DFT results

Calculations on Ca3IrN3 (Cmcm) with r²SCAN, from the Fermi surface yield a mean plasma frequency of 1.50 eV.
Calculations on Ta2In2CS2 (R-3m) with r²SCAN, from the Fermi surface yield a mean plasma frequency of 5.79 eV.
With r²SCAN, from the Fermi surface, we obtain for Sn5Sb6 (P4/nmm) a mean plasma frequency of 7.09 eV.
With r²SCAN, from the Fermi surface, we obtain for V3Ir2Pt (P4/mmm) a mean plasma frequency of 5.09 eV.
With r²SCAN+rVV10, from the Fermi surface, we obtain for SnTe3 (P4/mmm) a mean plasma frequency of 7.98 eV.
With r²SCAN, from the Fermi surface, we obtain for Cu12Al3Si4 (I-43d) a mean plasma frequency of 3.35 eV.
With r²SCAN, from the Fermi surface, we obtain for Ti3GeC2 (P63/mmc) a mean plasma frequency of 4.29 eV.
Calculations on KTa2RuTe3 (P21/m) with r²SCAN, from the Fermi surface yield a mean plasma frequency of 1.52 eV.
With r²SCAN, from the Fermi surface, we obtain for Ti2O2N (C2/m) a mean plasma frequency of 3.26 eV.
With r²SCAN+rVV10, from the Fermi surface, we obtain for BiGe2O6 (P-31m) a mean plasma frequency of 2.94 eV.
With r²SCAN, from the Fermi surface, we obtain for Cu3Sn (I4/mmm) a mean plasma frequency of 7.62 eV.
With r²SCAN+rVV10, from the Fermi surface, we obtain for In5SbTe4 (I4/mmm) a mean plasma frequency of 5.79 eV.
Calculations on ZrNi2Be3 (P6/mmm) with r²SCAN+rVV10, from the Fermi surface yield a mean plasma frequency of 4.81 eV.
With r²SCAN, from the Fermi surface, we obtain for NiP (P63/mmc) a mean plasma frequency of 6.49 eV.
As measured, CoSi2 (Fm-3m) has a plasma energy of 5.8 eV (optical). Calculations on fluorite-type CoSi2 with r²SCAN, from the Fermi surface yield a mean plasma frequency of 6.54 eV.
With r²SCAN+rVV10, from the Fermi surface, we obtain for TaO2 (C2/m) a mean plasma frequency of 2.42 eV.